With PBEsol on HSE06 geometries, we obtain for molybdenum in an interstitial position in monoclinic hafnia (charge +2, spin 1, about Ci symmetry, nucleus: Mo with 6 O at 2.05 to 2.37 Å and 2 Hf at 2.56 Å, part of the defect and with the most spin) (remark: transition-metal guests' couplings missed their lab check; the ground state is unsure; the orbital term is left out, and may be large) an isotropic ⁹⁵Mo hyperfine coupling a of 33.1 MHz and an axial ⁹⁵Mo hyperfine coupling b (A∥ = a + 2b) of 12.6 MHz. Calculations on molybdenum on a lattice site in c-silicon (charge 0, spin 1, about Td symmetry, nucleus: Mo with 4 Si at 2.44 to 2.45 Å, part of the defect and with the most spin) with DD-PBE0 on HSE06 geometries (remark: transition-metal guests' couplings missed their lab check; the orbital term is left out, and may be large) yield an isotropic ⁹⁵Mo hyperfine coupling a of 27.0 MHz and an axial ⁹⁵Mo hyperfine coupling b (A∥ = a + 2b) of 0.00 MHz.